{"compound": "Ca2 Cu1 Rh2 Si3", "space_group": "Amm2", "method": "r²SCAN", "average volume per atom [Å^3/atom]": 17.6}
{"compound": "F6 Sr1 Th1", "space_group": "P-6", "method": "PBE0", "calculated VBM–CBM gap [eV]": 10.02}
{"compound": "Mn1 Re1 V2", "space_group": "Fm-3m", "system": "double counting: fixed, kelvin: 600", "method": "PBEsol+DMFT at 600 K with a fixed double counting", "magnetic-ion share of the DMFT DOS at the gap edge where that share is smaller (0 if gapless or if a wide band sets the gap) [%]": 0.0, "mean persistent Mn moment (DMFT) [Bohr magnetons]": 0.3}
{"compound": "Tl4BaSnTe4", "space_group": "R-3m", "method": "r2SCAN+rVV10", "magnetization M [μ_B/atom]": 0.00}
{"compound": "Lu3GaO6", "space_group": "Cmc21", "method": "PBE", "average volume per atom [Å^3/atom]": 12.9}
{"compound": "Hg1 Te2 Tl2", "space_group": "Ibam", "method": "r2SCAN+rVV10", "magnetization M [μ_B/atom]": 0.00}
{"compound": "Be6As3P", "space_group": "P42/nmc", "method": "r2SCAN+rVV10", "magnetization M [μ_B/atom]": 0.00}
{"compound": "AcPaO4", "space_group": "R-3m", "method": "HSE06", "calculated smallest valence-to-conduction band separation at the same k-point [eV]": 5.15}